compound & symmetry & functional & remark & result \\
\hline
Rb2PaBr2Cl4 & I4/mmm & HSE06 & - & computed smallest direct band-gap energy E$_{g}$,dir 3.34 eV \\
Pr$_{2}$(C$_{2}$O$_{4}$)(HPO$_{3}$)$_{2}$·4H$_{2}$O & P$\bar{1}$ & HSE06 & 4f levels left out & computed smallest direct band-gap energy E$_{g}$,dir 5.61 eV \\
C$_{5}$H$_{5}$AgO$_{4}$ & P2$_{1}$ & HSE06 & - & computed smallest direct band-gap energy E$_{g}$,dir 4.99 eV; computed E$_{g}$^SOC 4.79 eV \\
C$_{8}$H$_{14}$MgN$_{4}$O$_{8}$ & P2$_{1}$/c & HSE06 & - & computed smallest direct band-gap energy E$_{g}$,dir 5.06 eV; computed E$_{g}$^SOC 5.00 eV \\